Formula  System  Method  Remark  Result
ferroelectric Pca2_1 ZrO2(001) film sandwiched between Mo(110) electrodes under short-circuit conditions  8 cation planes thick, bcc Mo strained to fit the film, abrupt single-domain model, polarization counted from cubic fluorite, with 1/2 O removed and 1/2 F added for each outermost cation at its top interface, polarized toward the top interface, planes counted from the interface that the polarization points away from  r2SCAN+rVV10  not checked against measurements  PDOS of cation plane 1 at the Fermi level 0.088 per eV per cation; PDOS of cation plane 2 at the Fermi level 0.0053 per eV per cation; PDOS of cation plane 3 at the Fermi level 0.00027 per eV per cation; PDOS of cation plane 4 at the Fermi level 2.6e-05 per eV per cation; PDOS of cation plane 5 at the Fermi level 5e-05 per eV per cation; PDOS of cation plane 6 at the Fermi level 0.00065 per eV per cation
short-circuited TaC(110)/wurtzite AlN(0001)/TaC(110) capacitor  thickness: 8 cation planes, electrodes: TaC (B1) strained to the film, model: abrupt single-domain, plane numbering: along P  r2SCAN+rVV10  not checked against measurements; an electrode reconstructed  PDOS of cation plane 1 at the Fermi level 0.0042 per eV per cation; PDOS of cation plane 2 at the Fermi level 0.00044 per eV per cation; PDOS of cation plane 3 at the Fermi level 4.5e-05 per eV per cation; PDOS of cation plane 4 at the Fermi level 8.1e-06 per eV per cation; PDOS of cation plane 5 at the Fermi level 4.6e-05 per eV per cation; PDOS of cation plane 6 at the Fermi level 0.00029 per eV per cation
a shorted capacitor of polar (Pca21) Hf0.5Zr0.5O2 (001) between Ta-ended TaN(111) electrodes  8 cation planes thick, ordered alloy, rock-salt TaN strained to fit the film, abrupt single-domain model, polarization counted from cubic fluorite, polarized from bottom to top, with one O moved from the film's outermost layer into the electrode at the top interface, one per 79 Å², neutral cell, planes counted from the interface that the polarization points away from  r2SCAN+rVV10  not checked against measurements; an electrode reconstructed; the defect may be spread over several sites  PDOS of cation plane 1 at the Fermi level 0.28 per eV per cation; PDOS of cation plane 2 at the Fermi level 0.014 per eV per cation; PDOS of cation plane 3 at the Fermi level 0.0014 per eV per cation; PDOS of cation plane 5 at the Fermi level 6.3e-05 per eV per cation
short-circuited TiN(111)/Al0.67Sc0.33N(0001)/TiN(111) capacitor with a wurtzite film and Ti-terminated electrodes  8 cation planes thick, ordered alloy with zigzag chains of the rarer cation, rock-salt TiN strained to fit the film, abrupt single-domain model, with Pt in place of the metal of the electrode's first plane at its top interface, polarized toward the top interface, planes counted from the interface that the polarization points away from  r2SCAN+rVV10  not checked against measurements; the electrode is strained by up to 5.6%; an electrode reconstructed  PDOS of cation plane 1 at the Fermi level 0.10 per eV per cation; PDOS of cation plane 2 at the Fermi level 0.010 per eV per cation; PDOS of cation plane 3 at the Fermi level 0.0012 per eV per cation; PDOS of cation plane 4 at the Fermi level 0.00012 per eV per cation; PDOS of cation plane 5 at the Fermi level 8.2e-05 per eV per cation; PDOS of cation plane 6 at the Fermi level 0.00023 per eV per cation
shorted capacitor of tetragonal (P42/nmc) ZrO2 (100) between RuAl(110) electrodes  8 cation planes thick, clamped to the polar phase's lattice, pseudocubic indices, fourfold axis in the plane along the polar phase's long axis, CsCl-type RuAl strained to fit the film, abrupt single-domain model, planes counted from an interface, mean of both sides  r2SCAN+rVV10  not checked against measurements  PDOS of cation plane 1 at the Fermi level 0.080 per eV per cation; PDOS of cation plane 2 at the Fermi level 0.0050 per eV per cation; PDOS of cation plane 3 at the Fermi level 0.00032 per eV per cation; PDOS of cation plane 4 at the Fermi level 3.05e-05 per eV per cation
short-circuited TiN(111)/Pca2_1-Hf0.5Zr0.5O2(001)/TiN(111) heterostructure with each electrode terminated by its Ti plane  8 cation planes thick, ordered alloy, rock-salt TiN strained to fit the film, abrupt single-domain model, polarization counted from cubic fluorite, with Nb in place of all the outermost cations and 1/2 O added for each outermost cation at its top interface, polarized away from the top interface, planes counted from the interface that the polarization points away from  r2SCAN+rVV10  not checked against measurements; the film became distorted at an interface  PDOS of cation plane 1 at the Fermi level 0.35 per eV per cation; PDOS of cation plane 2 at the Fermi level 0.013 per eV per cation; PDOS of cation plane 3 at the Fermi level 0.0011 per eV per cation; PDOS of cation plane 4 at the Fermi level 0.00015 per eV per cation; PDOS of cation plane 5 at the Fermi level 0.00051 per eV per cation; PDOS of cation plane 6 at the Fermi level 0.0084 per eV per cation
short-circuited Nb(001)/Hf0.5Zr0.5O2(001)/Nb(001) capacitor with the film in the ferroelectric Pca2_1 phase  8 cation planes thick, ordered alloy, bcc Nb strained to fit the film, abrupt single-domain model, polarization counted from cubic fluorite, planes counted from the interface that the polarization points away from  r2SCAN+rVV10  not checked against measurements  PDOS of cation plane 1 at the Fermi level 0.13 per eV per cation; PDOS of cation plane 2 at the Fermi level 0.0083 per eV per cation; PDOS of cation plane 3 at the Fermi level 0.00054 per eV per cation; PDOS of cation plane 4 at the Fermi level 5.3e-05 per eV per cation; PDOS of cation plane 5 at the Fermi level 0.00011 per eV per cation; PDOS of cation plane 6 at the Fermi level 0.0014 per eV per cation